DFT results

Compound, Symmetry, Functional, Result
LaPd3Si, P4mm, MACE-MPA-0 (machine-learned potential), shear modulus (Hill average) 31.30 GPa; Young's modulus (Hill average) 85.46 GPa; elastic constant C11 144.2 GPa; elastic constant C12 62.86 GPa; elastic constant C13 99.06 GPa; elastic constant C33 160.8 GPa
TiBi2CaO6, "R3, #146", MACE-MPA-0 (machine-learned potential), shear modulus (Hill average) 32.10 GPa; Young's modulus (Hill average) 84.68 GPa; elastic constant C11 165.1 GPa; elastic constant C12 106.0 GPa; elastic constant C13 31.04 GPa; elastic constant C33 96.23 GPa
FeNbP, "F-43m, #216", PET-OMat-S+D3(BJ) (machine-learned potential), shear modulus (Hill average) 112.8 GPa; Young's modulus (Hill average) 287.3 GPa; elastic constant C11 372.1 GPa; elastic constant C12 131.4 GPa; elastic constant C44 108.0 GPa; Poisson's ratio (Hill average) 0.274
YPdAs, P-6m2, PET-OMat-S (machine-learned potential), shear modulus (Hill average) 39.06 GPa; Young's modulus (Hill average) 103.0 GPa; elastic constant C11 187.5 GPa; elastic constant C12 114.4 GPa; elastic constant C13 52.70 GPa; elastic constant C33 106.8 GPa